formula; space group; functional; remark; result; lab value
InAl₂N₃; Cm; DFT (PBE); doubtful: it includes the strain energy of another functional's geometry; formation enthalpy -0.81 eV atom⁻¹; -
TiTaW₆; Pmmm; DFT (r2SCAN); -; longest W bond length in the first coordination shell 2.779 Å; -
Na₂SrCdSb₂; Pmc2₁; DFT (r2SCAN); without LO-TO splitting; highest Γ-point phonon frequency 191 cm⁻¹; -
PbMgO₂; P4/nmm; DFT (PBE); -; "minimum optical phonon frequency ω_min at the Γ point (imaginary modes negative) 22.13 cm⁻¹; mean high-frequency relative permittivity 5.932; n∞ (orientational average) 2.436"; -
Cu₂AgZn; Fm3̄m; PET-OMAD-S (machine-learned potential); -; minimum optical phonon frequency ω_min at the Γ point (imaginary modes negative) 146.6 cm⁻¹; -
alpha-Mg₃Bi₂; -; SevenNet-0 (machine-learned potential); -; formation enthalpy -0.18 eV atom⁻¹; formation enthalpy -36.5 kcal/mol, or -0.317 eV/atom
BaN₂; C2/c; DFT (r2SCAN); -; density of states N(E) averaged over approximately EF ± 0.2 eV 0.485 states/eV per atom; -
MgCrO₄; I4₁/amd; LAK; -; calculated energy gap 2.25 eV; -